EAM (force field) predicts that the Pd₄MoW (101) surface (space group P4/mmm) (10.6 Å film) has a surface energy γ of 1.91 J/m^2.